Computed values

perovskite-phase SrZrO3 with 1 bismuth and 1 sodium co-substituted for strontium in every 8 formula units (most favorable arrangement found, P1 symmetry, no external stress) was studied in GGA-PBEsol (remark: not checked against measurements; functionals give different space groups), where its frequency of the lowest optical mode at Γ in the 40-atom cell without LO-TO splitting equals 42 1/cm and its highest zone-centre optical phonon frequency in the 40-atom cell without LO-TO splitting equals 776 1/cm.
Mg-doped rock-salt SrO (4 Mg replacing Sr in 16 formula units) (one special quasirandom structure, stress-free, space group P1) was studied in GGA-PBEsol (remark: not checked against measurements), where its frequency of the lowest optical mode at Γ in the 32-atom cell without LO-TO splitting equals 61 1/cm and its highest zone-centre optical phonon frequency in the 32-atom cell without LO-TO splitting equals 494 1/cm.
anatase TiO2 co-doped with 1 Nd on Ti and 1 F on O sites per 16 formula units (most favorable arrangement found, P1 symmetry, no external stress) was studied in GGA-PBEsol (remark: not checked against measurements), where its frequency of the lowest optical mode at Γ in the 48-atom cell without LO-TO splitting equals 52 1/cm and its highest zone-centre optical phonon frequency in the 48-atom cell without LO-TO splitting equals 830 1/cm.